| crystal | symmetry | case | functional | substitutional energy [eV] |
|---|---|---|---|---|
| Br5 Cs3 Li2 | Cm | S(Br) defect (3-fold site), site fraction 1/15 | HSE06 hybrid DFT | 2.70 |